Simulation summary

## bixbyite indium(III) oxide (Ia-3), interstitial N atom, charge +2, spin 1/2, about C1 symmetry, nucleus: In with 5 O at 2.11 to 2.16 Å, 3.28 Å from the atom with the most spin
HSE06 results
remark: the isotropic part lacks core polarization
principal ¹¹⁵In hyperfine coupling constant of smallest magnitude: 37.2 MHz
intermediate-magnitude principal value of the ¹¹⁵In hyperfine tensor: 37.5 MHz
¹¹⁵In HFC tensor principal value of greatest magnitude: 45.1 MHz